First-principles data

- substrate-free ZrO2 film with a thickness of 6 cation layers, cut parallel to the (100) plane of the polar Pca21 crystal, P ∥ c, bare 1×2 slab cell, 1 Al-for-Zr and 1 F-for-O substitutions per 51 Å², dopants in the cation layer just below the surface: one-shot HSE06 on r2SCAN+rVV10 orbitals and geometries (remark: not checked against measurements) solution energy (taking up corundum and HF and giving off monoclinic ZrO2 and H2O) -0.657 eV per Al
- a free-standing (010) film of 6 cation layers cut from polar orthorhombic (Pca21) HfO2, polar axis c, 2×1 cell, bare, doped with 2 Al for Hf and 1 O vacancy per 53 Å² cell, dopants in the outermost cation layer at the face with the higher vacuum level before doping: PBEsol on r2SCAN+rVV10 geometries (remark: not checked against measurements) solution energy (taking up corundum and giving off monoclinic HfO2) 0.208 eV per Al, change on doping in the vacuum-level step (face with the higher vacuum level before doping minus face with the lower vacuum level before doping) -0.24 eV